Calculated properties

According to DFT-HSE06, the complex formed by a Zn substitutional on In and a Zn substitutional on In in c-In2O3 (charge -1, spin 1/2, on the In site with 6 O at a mean 2.18 Å and the In site with 6 O at a mean 2.19 Å, about C1 symmetry, nucleus: In with 6 O at 2.14 to 2.25 Å, 2.25 Å from the atom with the most spin) (remark: this charge is never the stable one; the isotropic part lacks core polarization) has a ¹¹⁵In HFC tensor principal value closest to zero of -182 MHz, a principal ¹¹⁵In hyperfine coupling constant of intermediate magnitude of -185 MHz and a largest-magnitude principal value of the ¹¹⁵In hyperfine tensor of -195 MHz.